PBE run on beta-TaNO, Cl_O, 1/8 substitution finished: ΔE_sub = 5.14 eV
MACE-MPA-0+D3(BJ) (machine-learned potential) run on CsKTl2O2 (P-1) finished: mean atomic volume = 25.5 Å³/atom
PBE run on In2AlAs3 (P3m1, No. 156), (11-20) surface plane, 6.4 Å thick layer finished: valence band maximum below the vacuum level = 5.09 eV
PBE run on PbFCl-type zirconium oxide sulfide, (100) surface plane, 14.4 Å thick layer finished: electron affinity = 4.60 eV
PBE run on CoNi2S4 (I41/amd, No. 141), Bi_Co, 1/4 substitution finished: electronic density of states near the Fermi level (within about 0.4 eV) = 0.627 states/eV per atom, spin polarization near the Fermi level = -1.60 %, total spin moment ms of the cell = 0.632 μB, largest single-site spin moment (m_max) = 0.610 μB
HSE06@PBE run on zinc-blende gallium mononitride, (110) surface plane, 4.9 Å thick layer finished: calculated bandgap = 2.42 eV; vs lab value: bulk GaN (cubic, F-43m): band gap 3.3 eV
r²SCAN+rVV10 run on NiAl (R-3m), (10-10) surface, 8.7 Å film finished: calculated bandgap = 0.00 eV; vs lab value: bulk NiAl (CsCl structure, Pm-3m): band gap 0 eV (metallic, no gap)
LDA run on PbTiCl6 (R3, No. 146), free-standing 2D crystal, layer number N = 1 finished: effective mass of electrons = 3.40 m_0
PBE0@PBE run on LiBC (lithium borocarbide) (P63/mmc, No. 194), (11-20) surface plane, 6.9 Å thick layer finished: calculated bandgap = 2.31 eV
PBE+D3(BJ) run on Sb2S3 (C2/m), sheet, 2 layers finished: electron affinity = 4.79 eV
optB88-vdW run on C54 TiSi2 (Fddd), (100) surface, 3.6 Å film finished: electronic density of states near the Fermi level (within about 0.2 eV) = 0.679 states/eV per atom
PBEsol run on ordered Hg0.4Zn0.6S (R3m, No. 160) finished: hole effective mass mh* harmonically averaged over directions = 0.219 m_0
LDA run on SnPb3TeSSe2, sheet (remark: doubtful) finished: valence band maximum below the vacuum level = 4.63 eV
r2SCAN run on ThCd3 (P63/mmc, No. 194), (0001) surface plane, 9.8 Å thick layer finished: mean distance to the closest neighbouring atom = 3.057 Å, z_max − z_min of the slab's atomic positions = 7.516 Å, minimum nearest-neighbour distance = 2.997 Å
PBE run on alpha-lithium metaaluminate, (11-20) surface plane, 7.1 Å thick layer finished: electron affinity = 2.42 eV
PBEsol run on TiVGe2Si2 (F222, No. 22) finished: Debye temperature ΘD from the average sound velocity = 602.8 K